DFT results

Calculations on amorphous Se0.43Ge0.25Ga0.18As0.14 with r2SCAN with HSE06's shift (remark: a learned potential made the glass) yield a RI at 1550 nm of 3.328.

Calculations on amorphous Hf47Zr42Ti11 oxide with r²SCAN (remark: a learned potential made the glass) yield a low-frequency dielectric constant of 23.7.

Calculations on amorphous Zn0.71Al0.29O1.15 with r²SCAN (remark: a learned potential made the glass) yield a low-frequency dielectric constant of 11.2.

With r2SCAN+rVV10, we obtain for amorphous Sn35Si30In20Mg15 oxide (remark: a learned potential made the glass) a mass density of 5.016 g/cc, an elastic modulus (E) of 102 GPa, an average cation coordination of 5.10, an average nearest-neighbor bond length of 1.975 Å and an energy of formation of -2.27 eV/atom.

With r²SCAN, we obtain for amorphous Zn0.69In0.17W0.14O1.36 (remark: a learned potential made the glass) a low-frequency dielectric constant of 15.5.

With r2SCAN+rVV10, we obtain for a-Zr₀.₆₄La₀.₁₈Y₀.₁₁Al₀.₀₇Ox (remark: a learned potential made the glass) a mass density of 5.486 g/cc, an elastic modulus (E) of 123 GPa, an average cation coordination of 6.46, an average nearest-neighbor bond length of 2.212 Å and an energy of formation of -3.68 eV/atom.

Calculations on amorphous S0.37Sb0.33Ge0.3 with r2SCAN+rVV10 (remark: a learned potential made the glass) yield a mass density of 4.574 g/cc, an elastic modulus (E) of 31.7 GPa, a mean coordination number of 2.97, an average nearest-neighbor bond length of 2.533 Å and an energy of formation of -0.0714 eV/atom.

With r2SCAN with HSE06's shift, we obtain for amorphous Si0.78K0.22O1.67 (remark: a learned potential made the glass) a calculated band gap energy by the Tauc method of 6.57 eV and a RI at 633 nm of 1.470.

Calculations on amorphous Hf85Ta9Si6 oxide with r2SCAN with HSE06's shift (remark: a learned potential made the glass) yield a calculated band gap energy by the Tauc method of 5.21 eV and a RI at 633 nm of 2.073.

Calculations on amorphous Te0.38Se0.28S0.18Ge0.16 with r2SCAN with HSE06's shift (remark: a learned potential made the glass; this method failed a lab check: Tauc gap, between like materials) yield a calculated band gap energy by the Tauc method of 0.983 eV.

With r2SCAN+D3, we obtain for amorphous As0.51Se0.49 (remark: a learned potential made the glass) a ΔE_f of -0.00894 eV/atom.

With r²SCAN, we obtain for amorphous Ti22Te78 oxide (remark: a learned potential made the glass) a low-frequency dielectric constant of 26.0.

With r2SCAN+rVV10, we obtain for amorphous Al0.56B0.37Si0.07O1.53 (remark: a learned potential made the glass) a mass density of 2.656 g/cc, an elastic modulus (E) of 94.4 GPa, an average cation coordination of 3.99, an average nearest-neighbor bond length of 1.677 Å and an energy of formation of -2.91 eV/atom.

With r2SCAN+rVV10, we obtain for amorphous Te0.34Ge0.33Si0.33 (remark: a learned potential made the glass) a mass density of 4.594 g/cc, an elastic modulus (E) of 47.1 GPa, a mean coordination number of 3.32, an average nearest-neighbor bond length of 2.509 Å and an energy of formation of 0.107 eV/atom.

With r2SCAN with HSE06's shift, we obtain for amorphous As0.45Se0.35Ge0.2 (remark: a learned potential made the glass) a RI at 1550 nm of 3.267.

Calculations on amorphous hafnium aluminum oxynitride (Al/(Hf+Al) = 0.46, N/(N+O) = 0.11) with r2SCAN+rVV10 (remark: a learned potential made the glass) yield a mass density of 7.025 g/cc, an elastic modulus (E) of 149 GPa, an average cation coordination of 5.35, an average nearest-neighbor bond length of 1.999 Å and an energy of formation of -3.25 eV/atom.

Calculations on amorphous Ga30Mg30Al20Zn20 oxide with r2SCAN+rVV10 (remark: a learned potential made the glass) yield a mass density of 4.077 g/cc, an elastic modulus (E) of 103 GPa, an average cation coordination of 4.33, an average nearest-neighbor bond length of 1.917 Å and an energy of formation of -2.42 eV/atom.

With r2SCAN+rVV10, we obtain for amorphous Zn0.5Ge0.26In0.13Sn0.11O1.44 (remark: a learned potential made the glass) a mass density of 5.619 g/cc, an elastic modulus (E) of 96.5 GPa, an average cation coordination of 4.73, an average nearest-neighbor bond length of 1.983 Å and an energy of formation of -1.69 eV/atom.

Calculations on amorphous Hf0.31Al0.3Ti0.21Y0.18O1.76 with r2SCAN+rVV10 (remark: a learned potential made the glass) yield a mass density of 5.974 g/cc, an elastic modulus (E) of 141 GPa, an average cation coordination of 5.73, an average nearest-neighbor bond length of 2.044 Å and an energy of formation of -3.52 eV/atom.

With r²SCAN, we obtain for amorphous hafnium zirconium oxynitride (Zr/(Hf+Zr) = 0.22, N/(N+O) = 0.22) (remark: a learned potential made the glass) a low-frequency dielectric constant of 23.7.

Calculations on amorphous silicon barium aluminum oxynitride (Ba/(Si+Ba+Al) = 0.25, Al/(Si+Ba+Al) = 0.14, N/(N+O) = 0.36) with r²SCAN (remark: a learned potential made the glass) yield a low-frequency dielectric constant of 9.26.

With r2SCAN with HSE06's shift, we obtain for amorphous Se0.49Ge0.27Sb0.24 (remark: a learned potential made the glass) a RI at 1550 nm of 3.835.

With r2SCAN with HSE06's shift, we obtain for amorphous Ge0.47S0.26Si0.2Te0.07 (remark: a learned potential made the glass; this method failed a lab check: Tauc gap, between like materials) a calculated band gap energy by the Tauc method of 0.712 eV.

With r²SCAN, we obtain for amorphous Co38Fe38B24 (remark: a learned potential made the glass) a mass density of 7.745 g/cc, a mean coordination number of 12.2, an average nearest-neighbor bond length of 2.419 Å and an energy of formation of -0.0114 eV/atom.

With r2SCAN with HSE06's shift, we obtain for amorphous Hf0.54La0.46O1.77 (remark: a learned potential made the glass) a calculated band gap energy by the Tauc method of 5.43 eV and a RI at 633 nm of 2.057.

With r2SCAN+rVV10, we obtain for amorphous Ge0.47Te0.29Se0.15S0.09 (remark: a learned potential made the glass) a mass density of 4.991 g/cc, an elastic modulus (E) of 27.9 GPa, a mean coordination number of 2.93, an average nearest-neighbor bond length of 2.574 Å and an energy of formation of -0.0362 eV/atom.

With r²SCAN, we obtain for amorphous As-Se-Ge (30 at.% Se and 20 at.% Ge, balance As) (remark: a learned potential made the glass) a low-frequency dielectric constant of 13.7.

Calculations on amorphous Al92Sr8 oxide with r2SCAN with HSE06's shift (remark: a learned potential made the glass) yield a calculated band gap energy by the Tauc method of 5.38 eV and a RI at 633 nm of 1.676.

Calculations on amorphous S0.616Se0.164Ge0.15Sb0.07 with a learned potential yield a mass density of 2.933 g/cc, an atom density of 33.90 atoms/nm³ and a mean coordination number of 2.396.

With r2SCAN with HSE06's shift, we obtain for amorphous Hf0.36Al0.24Ti0.23Si0.17O1.88 (remark: a learned potential made the glass) a calculated band gap energy by the Tauc method of 4.31 eV and a RI at 633 nm of 1.980.

Calculations on amorphous Zr0.41Hf0.37La0.22O1.89 with r2SCAN+rVV10 (remark: a learned potential made the glass) yield a mass density of 7.019 g/cc, an elastic modulus (E) of 120 GPa, an average cation coordination of 6.54, an average nearest-neighbor bond length of 2.217 Å and an energy of formation of -3.72 eV/atom.

With r2SCAN with HSE06's shift, we obtain for amorphous Ge0.33S0.3Se0.29Si0.08 (remark: a learned potential made the glass; this method failed a lab check: Tauc gap, between like materials) a calculated band gap energy by the Tauc method of 1.58 eV.